Calculated properties

[r2SCAN] Sc2Sn5 (Pmmn): plasma frequency = 4.35 eV, rms Fermi velocity = 6.66 ×10⁵ m/s, resistivity times mean free path = 18.6 ×10⁻¹⁶ Ω m², lowest plasma frequency = 2.73 eV, highest plasma frequency = 5.13 eV, resistivity times mean free path along best axis = 13.6 ×10⁻¹⁶ Ω m²
[HSE06] Hg2PCl2 (C2/m): calculated least direct gap = 3.22 eV, calculated band gap with spin-orbit coupling = 2.53 eV, calculated least direct gap with spin-orbit coupling = 3.20 eV
[r2SCAN + SOC] PbS2O3 (Pbca): valence spin splitting = 0.00 meV, valence spin splitting coefficient α = 0.00 eV Å, conduction spin splitting = 0.00 meV, conduction spin splitting coefficient α = 0.00 eV Å
[r2SCAN+rVV10 shifted to the HSE06 gap] HgNpS2 (P-3m1): refractive index at 589 nm (across c) = 3.29, refractive index at 589 nm (along c) = 2.10
[r2SCAN] HfZr2P (Cmcm): states at the Fermi level per eV per atom of its element (Hf 5d) = 1.04, states at the Fermi level per eV per atom of its element (Zr 4d) = 0.97, states at the Fermi level per eV per atom of its element (P 3p) = 0.093
[r2SCAN+rVV10] BaSrNiGa (R3m): daylight through a 10 nm film = 47 %, width of hyperbolic range = 0.00 eV, mean interband ε2 from 800 to 2500 nm = 29
[r2SCAN] CaRhIr (Imma): elastic constant (C44) = 77.0 GPa, elastic constant (C55) = 72.2 GPa, elastic constant (C66) = 50.5 GPa
[r2SCAN] ordered YZn2Ga1.5Al0.5 (P-4m2): elastic constant (C11) = 156 GPa, elastic constant (C12) = 44.0 GPa, elastic constant (C13) = 60.5 GPa, elastic constant (C33) = 153 GPa, elastic constant (C44) = 63.4 GPa, elastic constant (C66) = 56.4 GPa
[r2SCAN] Pt2Zn3 (Fdd2): width of hyperbolic range = 0.00 eV, mean interband ε2 from 800 to 2500 nm = 33
[r2SCAN] NaAgCO3 (C2/c): mean electron mass = 1.80 electron masses
[r2SCAN] ZrIrPdGa (I-4m2): states at the Fermi level = 0.18 per eV per atom
[r2SCAN] AcZnPa2N5 (I4/mcm): mean Bader charge (Zn) = 1.00 e, mean Bader charge (Ac) = 2.09 e, mean Bader charge (Pa) = 2.50 e, mean Bader charge (N) = -1.62 e
[r2SCAN+rVV10] CsRbGeTe2Se (C2/m): band centre from the valence band top (filled shells, Se 4p) = -2.34 eV
[r2SCAN+rVV10] ordered Cs1.5K0.5CdBr4 (P-3m1): energy of formation = -1.58 eV per atom
[r2SCAN] Ra2ScIrO6 (Fm-3m): mean spins with what they induce (Ir) = 1.99 μB
[r2SCAN] La3AlSn (C2/m): magnetisation = 0.082 T, spin polarisation at Fermi level = 45 %